Sc6Ru5Ge in Immm, neutral Sc vacancy (next to 2 Ge, 6 Ru and 6 Sc), 24-atom cell, from the pure elements / GGA-PBEsol / energy of formation: 2.6 eV
Ag2TeS in Cmc21, no. 36 / GGA-PBEsol / volume: 24 Å³/atom
Rb2NbCl6 in Fm-3m, Ta substituting for Nb, 1 in 4 / SevenNet-l3i5 (machine-learned potential) / substitutional energy: -0.4 eV
Ti3Rh2NiGaAl2 in Amm2, neutral N interstitial, 27-atom cell, from the pure elements / r²SCAN / energy of formation: -0.3 eV
GaAl6As7 in I-4m2, no. 119, neutral V_As defect (site 4 of 4), 28 atoms per supercell / r²SCAN / mean outward relaxation of the nearest neighbours around the defect: -0.143 Å / largest displacement magnitude among host-lattice atoms: 0.896 Å
SmNi2Ge2 in I4/mmm, no. 139, (100) surface, 4.1 Å thick film / BEEF-vdW / electron work function: 4.1 eV
theta-TaN in P-6m2, no. 187, B_N defect, site fraction 1/18 / MACE-MPA-0 (machine-learned potential) / substitutional energy: 2.5 eV
AuAg in P-6m2, no. 187, (11-20) surface, 4.3 Å thick film / WC / mean density of states in a window of roughly ±0.2 eV centred on E_F: 0.286 states/eV per atom